{"formula": "elementary step Ir(CH2CHCH2)3* + O* ⟶ Ir(CH2CHCH2)2(CH2CCH2)* + OH* on O-precovered Ir(111) at 5.0 O per nm²", "case": "simulation cell of 1.61 nm² in the surface plane", "xc": "RPBE//rev-vdW-DF2", "transition-state energy relative to the separately adsorbed reactants [eV]": 1.10}